1. Sc$_4$RhGa$_3$ (#123): PET-OMAD-S (machine-learned potential) E$_{form}$ -0.73 eV/atom
2. Sc6Sn2O, (0001) film, about 10 Å thick (on the ordered crystal's own axes), with Y for the outermost Sc: optB88-vdW work function 3.73 eV